DFT results

We ran DFT (r2SCAN) on MgLi2Sb (Fm-3m, no. 225) and found that its width of the transparency window above the lowest plasmon is 0.00 eV, its width of the photon-energy interval showing hyperbolic behaviour is 0.00 eV, its chroma is 17, its L* is 66, its color coordinate a* is 3 and its CIELAB b* is -17.
When K6HCl3 (P3m1) is calculated with DFT (r2SCAN), the width of the transparency window above the lowest plasmon is 3.25 eV, the width of the photon-energy interval showing hyperbolic behaviour is 0.46 eV, the chroma is 84, the L* is 53, the color coordinate a* is 16 and the CIELAB b* is 82.
When ordered PdIn0.5Al0.5 (Fm-3m, no. 225) is calculated with DFT (r2SCAN), the width of the transparency window above the lowest plasmon is 0.00 eV, the width of the photon-energy interval showing hyperbolic behaviour is 0.00 eV, the chroma is 36, the L* is 67, the color coordinate a* is 36 and the CIELAB b* is 1.
We ran DFT (r2SCAN) on Th4BaP5 (R-3m, no. 166) and found that its width of the transparency window above the lowest plasmon is 0.09 eV, its width of the photon-energy interval showing hyperbolic behaviour is 0.01 eV, its chroma is 3, its L* is 59, its color coordinate a* is 1 and its CIELAB b* is -3.
When TaNF (Pmmn, no. 59) is calculated with r²SCAN+rVV10, the width of the transparency window above the lowest plasmon is 0.42 eV, the width of the photon-energy interval showing hyperbolic behaviour is 2.98 eV, the chroma is 2, the L* is 70, the color coordinate a* is -1 and the CIELAB b* is -2.
When Al6Au2Pt (Immm, no. 71) is calculated with DFT (r2SCAN), the width of the transparency window above the lowest plasmon is 0.00 eV, the width of the photon-energy interval showing hyperbolic behaviour is 0.00 eV, the chroma is 65, the L* is 89, the color coordinate a* is -5 and the CIELAB b* is 65.
We ran DFT (r2SCAN) on YTeSe (P4/nmm, no. 129) and found that its width of the transparency window above the lowest plasmon is 0.00 eV, its width of the photon-energy interval showing hyperbolic behaviour is 1.61 eV, its chroma is 17, its L* is 57, its color coordinate a* is 17 and its CIELAB b* is -2.
When AgTaNbS4 (P3m1) is calculated with r²SCAN+rVV10, the width of the transparency window above the lowest plasmon is 0.32 eV, the width of the photon-energy interval showing hyperbolic behaviour is 0.41 eV, the chroma is 7, the L* is 63, the color coordinate a* is 1 and the CIELAB b* is -7.
When Pt2K2B (I4cm, no. 108) is calculated with DFT (r2SCAN), the width of the transparency window above the lowest plasmon is 0.05 eV, the width of the photon-energy interval showing hyperbolic behaviour is 0.17 eV, the chroma is 8, the L* is 49, the color coordinate a* is 4 and the CIELAB b* is -7.
When ordered Na0.5Li2.5Sn (I-42d, no. 122) is calculated with DFT (r2SCAN), the width of the transparency window above the lowest plasmon is 0.00 eV, the width of the photon-energy interval showing hyperbolic behaviour is 0.00 eV, the chroma is 39, the L* is 51, the color coordinate a* is 7 and the CIELAB b* is -39.
We ran DFT (r2SCAN) on Li2Sb (Pmmn) and found that its width of the transparency window above the lowest plasmon is 0.00 eV, its width of the photon-energy interval showing hyperbolic behaviour is 2.15 eV, its chroma is 20, its L* is 73, its color coordinate a* is -6 and its CIELAB b* is 19.
When Ag3S8 (R-3) is calculated with DFT (r2SCAN), the width of the transparency window above the lowest plasmon is 0.00 eV, the width of the photon-energy interval showing hyperbolic behaviour is 0.00 eV, the chroma is 45, the L* is 44, the color coordinate a* is 42 and the CIELAB b* is 17.
We ran r²SCAN+rVV10 on ScMgH4 (P4/mmm) and found that its width of the transparency window above the lowest plasmon is 0.70 eV, its width of the photon-energy interval showing hyperbolic behaviour is 0.00 eV, its chroma is 23, its L* is 53, its color coordinate a* is 21 and its CIELAB b* is 10.
We ran r²SCAN+rVV10 on InCa3S4 (I4/mmm, no. 139) and found that its width of the transparency window above the lowest plasmon is 1.10 eV, its width of the photon-energy interval showing hyperbolic behaviour is 1.11 eV, its chroma is 11, its L* is 47, its color coordinate a* is -3 and its CIELAB b* is -11.
When LiCuSb (P63mc) is calculated with DFT (r2SCAN), the width of the transparency window above the lowest plasmon is 0.00 eV, the width of the photon-energy interval showing hyperbolic behaviour is 0.06 eV, the chroma is 45, the L* is 77, the color coordinate a* is 12 and the CIELAB b* is 44.
We ran DFT (r2SCAN) on TiScN2 (Fd-3m, no. 227) and found that its width of the transparency window above the lowest plasmon is 0.00 eV, its width of the photon-energy interval showing hyperbolic behaviour is 0.00 eV, its chroma is 7, its L* is 51, its color coordinate a* is -7 and its CIELAB b* is 0.00.
We ran r²SCAN+rVV10 on Zr2CaCF4 (P-3m1, no. 164) and found that its width of the transparency window above the lowest plasmon is 0.25 eV, its width of the photon-energy interval showing hyperbolic behaviour is 1.68 eV, its chroma is 43, its L* is 69, its color coordinate a* is 15 and its CIELAB b* is 40.
We ran DFT (r2SCAN) on AgLi4H3 (R-3m, no. 166) and found that its width of the transparency window above the lowest plasmon is 0.64 eV, its width of the photon-energy interval showing hyperbolic behaviour is 0.79 eV, its chroma is 43, its L* is 76, its color coordinate a* is 2 and its CIELAB b* is 43.
When AgCd2NbF6 (R-3) is calculated with DFT (r2SCAN), the width of the transparency window above the lowest plasmon is 1.69 eV, the width of the photon-energy interval showing hyperbolic behaviour is 3.02 eV, the chroma is 4, the L* is 84, the color coordinate a* is -1 and the CIELAB b* is 4.
We ran r²SCAN+rVV10 on Li2CaC6P (P3m1) and found that its width of the transparency window above the lowest plasmon is 0.00 eV, its width of the photon-energy interval showing hyperbolic behaviour is 1.38 eV, its chroma is 10, its L* is 44, its color coordinate a* is 9 and its CIELAB b* is -5.
When WOBrCl (C2/m, no. 12) is calculated with r²SCAN+rVV10, the width of the transparency window above the lowest plasmon is 0.51 eV, the width of the photon-energy interval showing hyperbolic behaviour is 2.15 eV, the chroma is 32, the L* is 65, the color coordinate a* is -3 and the CIELAB b* is 32.
We ran r²SCAN+rVV10 on Au4Ca5Te3 (P-3m1, no. 164) and found that its width of the transparency window above the lowest plasmon is 0.00 eV, its width of the photon-energy interval showing hyperbolic behaviour is 0.35 eV, its chroma is 16, its L* is 62, its color coordinate a* is 12 and its CIELAB b* is 11.
When scandium(II) chloride (P-3m1, no. 164) is calculated with r²SCAN+rVV10, the width of the transparency window above the lowest plasmon is 3.03 eV, the width of the photon-energy interval showing hyperbolic behaviour is 1.90 eV, the chroma is 65, the L* is 62, the color coordinate a* is 20 and the CIELAB b* is 62.
We ran r²SCAN+rVV10 on Bi3Na2K (P4/mmm, no. 123) and found that its width of the transparency window above the lowest plasmon is 0.24 eV, its width of the photon-energy interval showing hyperbolic behaviour is 2.23 eV, its chroma is 1, its L* is 88, its color coordinate a* is 0.00 and its CIELAB b* is -1.
When MgP (Fm-3m) is calculated with DFT (r2SCAN), the width of the transparency window above the lowest plasmon is 0.00 eV, the width of the photon-energy interval showing hyperbolic behaviour is 0.00 eV, the chroma is 37, the L* is 89, the color coordinate a* is -7 and the CIELAB b* is 36.
When CuKI4 (Cm, no. 8) is calculated with r²SCAN+rVV10, the width of the transparency window above the lowest plasmon is 0.80 eV, the width of the photon-energy interval showing hyperbolic behaviour is 3.37 eV, the chroma is 0.00, the L* is 66, the color coordinate a* is 0.00 and the CIELAB b* is 0.00.
When scandium monotelluride (P63/mmc, no. 194) is calculated with DFT (r2SCAN), the width of the transparency window above the lowest plasmon is 0.00 eV, the width of the photon-energy interval showing hyperbolic behaviour is 0.00 eV, the chroma is 20, the L* is 54, the color coordinate a* is 20 and the CIELAB b* is 2.
When Sc2NBr2 (P-3m1, no. 164) is calculated with r²SCAN+rVV10, the width of the transparency window above the lowest plasmon is 0.00 eV, the width of the photon-energy interval showing hyperbolic behaviour is 0.74 eV, the chroma is 14, the L* is 47, the color coordinate a* is -2 and the CIELAB b* is -13.
When TaSr2O4 (I4/mmm, no. 139) is calculated with r²SCAN+rVV10, the width of the transparency window above the lowest plasmon is 2.97 eV, the width of the photon-energy interval showing hyperbolic behaviour is 0.18 eV, the chroma is 36, the L* is 40, the color coordinate a* is 29 and the CIELAB b* is 20.
We ran r²SCAN+rVV10 on Cu2KS2 (I4/mmm, no. 139) and found that its width of the transparency window above the lowest plasmon is 0.50 eV, its width of the photon-energy interval showing hyperbolic behaviour is 0.21 eV, its chroma is 33, its L* is 53, its color coordinate a* is -23 and its CIELAB b* is 23.
We ran r²SCAN+rVV10 on B2 TlMg (Pm-3m, no. 221) and found that its width of the transparency window above the lowest plasmon is 0.00 eV, its width of the photon-energy interval showing hyperbolic behaviour is 0.00 eV, its chroma is 35, its L* is 84, its color coordinate a* is 34 and its CIELAB b* is -4.
We ran r²SCAN+rVV10 on AgHg2SbF6 (R-3) and found that its width of the transparency window above the lowest plasmon is 0.31 eV, its width of the photon-energy interval showing hyperbolic behaviour is 1.86 eV, its chroma is 3, its L* is 74, its color coordinate a* is 2 and its CIELAB b* is 3.